DFT results

* Bi on Hf's site in amorphous Hf41Si11N48, mean over sites: RPBE on r2SCAN geometries (remark: not checked against measurements; a learned potential made the glass; other atoms move most in some hops; sites were chosen for an easy hop of the host's atom) barrier to jump into a neighbouring Hf vacancy 0.74 eV